Simulation summary

## pair of neutral K and Ca atoms in vacuum, lowest state found, φ defined by V(r) = (Z_1Z_2e²/4πε_0r)φ(r)
scalar-relativistic r2SCAN results
remark: not checked against measurements
ratio of the interatomic potential to the unscreened nuclear Coulomb repulsion at 3 Å: 0.000270
ratio of the interatomic potential to the unscreened nuclear Coulomb repulsion at 3.25 Å: 0.000118
ratio of the interatomic potential to the unscreened nuclear Coulomb repulsion at 3.5 Å: -4.13e-05
ratio of the interatomic potential to the unscreened nuclear Coulomb repulsion at 3.75 Å: -0.000143

## pair of neutral He and Ge atoms in vacuum, lowest state found, φ defined by V(r) = (Z_1Z_2e²/4πε_0r)φ(r)
scalar-relativistic r2SCAN results
remark: not checked against measurements
ratio of the interatomic potential to the unscreened nuclear Coulomb repulsion at 1.3 Å: 0.00466
ratio of the interatomic potential to the unscreened nuclear Coulomb repulsion at 1.4 Å: 0.00333
ratio of the interatomic potential to the unscreened nuclear Coulomb repulsion at 1.5 Å: 0.00240
ratio of the interatomic potential to the unscreened nuclear Coulomb repulsion at 1.6 Å: 0.00174
ratio of the interatomic potential to the unscreened nuclear Coulomb repulsion at 1.8 Å: 0.000917
ratio of the interatomic potential to the unscreened nuclear Coulomb repulsion at 2 Å: 0.000475

## pair of neutral Al and Ge atoms in vacuum, lowest state found, φ defined by V(r) = (Z_1Z_2e²/4πε_0r)φ(r)
scalar-relativistic r2SCAN results
remark: not checked against measurements
ratio of the interatomic potential to the unscreened nuclear Coulomb repulsion at 1.1 Å: 0.00798
ratio of the interatomic potential to the unscreened nuclear Coulomb repulsion at 1.2 Å: 0.00591
ratio of the interatomic potential to the unscreened nuclear Coulomb repulsion at 1.3 Å: 0.00431
ratio of the interatomic potential to the unscreened nuclear Coulomb repulsion at 1.4 Å: 0.00306
ratio of the interatomic potential to the unscreened nuclear Coulomb repulsion at 1.5 Å: 0.00207
ratio of the interatomic potential to the unscreened nuclear Coulomb repulsion at 1.6 Å: 0.00129

## pair of neutral Be and Kr atoms in vacuum, lowest state found, φ defined by V(r) = (Z_1Z_2e²/4πε_0r)φ(r)
scalar-relativistic r2SCAN results
remark: not checked against measurements
ratio of the interatomic potential to the unscreened nuclear Coulomb repulsion at 0.35 Å: 0.152
ratio of the interatomic potential to the unscreened nuclear Coulomb repulsion at 0.4 Å: 0.126
ratio of the interatomic potential to the unscreened nuclear Coulomb repulsion at 0.45 Å: 0.104
ratio of the interatomic potential to the unscreened nuclear Coulomb repulsion at 0.5 Å: 0.0862
ratio of the interatomic potential to the unscreened nuclear Coulomb repulsion at 0.6 Å: 0.0610
ratio of the interatomic potential to the unscreened nuclear Coulomb repulsion at 0.7 Å: 0.0453